Within PET-MAD-S 1.6 (machine-learned potential), Ag2HgSnSe4 (I-42m) is found to have an elastic stiffness c44 of 15.77 GPa, a highest Γ-point phonon frequency of the simulation cell of 214.9 cm⁻¹, a ν (Hill average) of 0.399, an aggregate compressional wave velocity VP of 3.107 km s⁻¹, a S-wave velocity of the polycrystalline material of 1.276 km s⁻¹ and a θD from elastic constants of 141.2 K.
LaAu2AgAl2 (P-3m1, trigonal) was studied in SevenNet-l3i5 (machine-learned potential), where its elastic stiffness c44 equals 18.68 GPa, its ν (Hill average) equals 0.382, its aggregate compressional wave velocity VP equals 3.364 km s⁻¹, its S-wave velocity of the polycrystalline material equals 1.471 km s⁻¹ and its θD from elastic constants equals 179.8 K.
Within PET-OMat-S (machine-learned potential), W3VC2N2 (R-3m, rhombohedral) is found to have an elastic stiffness c44 of 155.0 GPa, a ν (Hill average) of 0.329, an aggregate compressional wave velocity VP of 5.915 km s⁻¹, a S-wave velocity of the polycrystalline material of 2.988 km s⁻¹ and a θD from elastic constants of 461.4 K.
CsYCdI6 (P312) was studied in PET-OMAD-S+D3(BJ) (machine-learned potential) (remark: doubtful: it relaxed to a cell whose proportions differ from the given one's by over 8%), where its elastic stiffness c44 equals 4.22 GPa, its ν (Hill average) equals 0.398, its aggregate compressional wave velocity VP equals 2.022 km s⁻¹, its S-wave velocity of the polycrystalline material equals 0.832 km s⁻¹ and its θD from elastic constants equals 80.07 K.
Within DFT (PBEsol), Ca2MgNP (P4/mmm) is found to have an elastic stiffness c44 of 63.12 GPa, a ν (Hill average) of 0.177, an aggregate compressional wave velocity VP of 7.654 km s⁻¹, a S-wave velocity of the polycrystalline material of 4.795 km s⁻¹ and a θD from elastic constants of 596.2 K.
PdGeTe (F-43m, cubic) was studied in AM05, where its elastic stiffness c44 equals 16.66 GPa, its ν (Hill average) equals 0.392, its aggregate compressional wave velocity VP equals 3.876 km s⁻¹, its S-wave velocity of the polycrystalline material equals 1.633 km s⁻¹ and its θD from elastic constants equals 196.6 K.
SrMgAu2Ga2 (P-3m1, trigonal) was studied in SevenNet-0 (machine-learned potential), where its elastic stiffness c44 equals 8.47 GPa, its ν (Hill average) equals 0.390, its aggregate compressional wave velocity VP equals 2.946 km s⁻¹, its S-wave velocity of the polycrystalline material equals 1.252 km s⁻¹ and its θD from elastic constants equals 150.3 K.
Si2GeSn (P-4m2) was studied in PET-OMAD-S (machine-learned potential), where its elastic stiffness c44 equals 46.23 GPa, its ν (Hill average) equals 0.268, its empirical-model Hv equals 5.459 GPa, its aggregate compressional wave velocity VP equals 5.156 km s⁻¹, its S-wave velocity of the polycrystalline material equals 2.903 km s⁻¹ and its θD from elastic constants equals 333.6 K.
Within PET-OMat-S (machine-learned potential), Hg3Zn4Se7 (R3) is found to have an elastic stiffness c44 of 17.99 GPa, a ν (Hill average) of 0.316, an aggregate compressional wave velocity VP of 3.467 km s⁻¹, a S-wave velocity of the polycrystalline material of 1.798 km s⁻¹ and a θD from elastic constants of 201.1 K.
Within SevenNet-0+D3(BJ) (machine-learned potential), PbCd3S4 (I-42m, tetragonal) is found to have an elastic stiffness c44 of 13.57 GPa, a highest Γ-point phonon frequency of the simulation cell of 266.2 cm⁻¹, a ν (Hill average) of 0.409, an aggregate compressional wave velocity VP of 3.530 km s⁻¹, a S-wave velocity of the polycrystalline material of 1.387 km s⁻¹ and a θD from elastic constants of 155.3 K.
Ca3NF3 (Pm-3m, cubic) was studied in DFT (r2SCAN), where its elastic stiffness c44 equals 47.47 GPa, its ν (Hill average) equals 0.218, its aggregate compressional wave velocity VP equals 7.414 km s⁻¹, its S-wave velocity of the polycrystalline material equals 4.453 km s⁻¹ and its θD from elastic constants equals 585.4 K.
Within PET-OMAD-S (machine-learned potential), SrCa3Zn2 (P4/mmm) is found to have an elastic stiffness c44 of 16.77 GPa, a ν (Hill average) of 0.218, an aggregate compressional wave velocity VP of 3.858 km s⁻¹, a S-wave velocity of the polycrystalline material of 2.317 km s⁻¹ and a θD from elastic constants of 244.3 K.
NaBe4As3 (R-3m, rhombohedral) was studied in PET-OMat-S (machine-learned potential), where its elastic stiffness c44 equals 26.78 GPa, its ν (Hill average) equals 0.221, its aggregate compressional wave velocity VP equals 5.465 km s⁻¹, its S-wave velocity of the polycrystalline material equals 3.272 km s⁻¹ and its θD from elastic constants equals 426.4 K.
BaMgAg2 (R-3m, rhombohedral) was studied in PET-OMat-S (machine-learned potential), where its elastic stiffness c44 equals 11.35 GPa, its ν (Hill average) equals 0.312, its aggregate compressional wave velocity VP equals 3.106 km s⁻¹, its S-wave velocity of the polycrystalline material equals 1.622 km s⁻¹ and its θD from elastic constants equals 175.8 K.
Within PET-OMat-S (machine-learned potential), La2AgCuSi2 (P-6m2, hexagonal) is found to have an elastic stiffness c44 of 40.07 GPa, a ν (Hill average) of 0.282, an aggregate compressional wave velocity VP of 4.522 km s⁻¹, a S-wave velocity of the polycrystalline material of 2.493 km s⁻¹ and a θD from elastic constants of 292.4 K.
Within PET-MAD-S 1.6 (machine-learned potential), PtSn3S8 (R-3m, rhombohedral) is found to have an elastic stiffness c44 of 27.54 GPa, a ν (Hill average) of 0.243, an aggregate compressional wave velocity VP of 4.209 km s⁻¹, a S-wave velocity of the polycrystalline material of 2.453 km s⁻¹ and a θD from elastic constants of 284.9 K.